At the DFT (r2SCAN) level, the coincidence interface of tetragonal MoSi2(110) with N-terminated WC-type TaN(0001) (periodic interface cell with 4:9 surface cells, 0.1° between the lattices, TaN strain 2.8% × 2.5%) (remark: not checked against measurements; an idealized interface) shows a W_sep, cleavage plane in MoSi2 behind its interfacial layer of 4.00 J/m2.
At the DFT (PBEsol) level, the coincidence interface of tetragonal MoSi2(110) with N-terminated wurtzite AlN(000-1) (periodic interface cell with 4:9 surface cells, 0.1° between the lattices, AlN strain -2.8% × -3.1%) (remark: not checked against measurements; an idealized interface; a lower structure may exist) shows a W_sep, cleavage plane in MoSi2 behind its interfacial layer of 3.52 J/m2.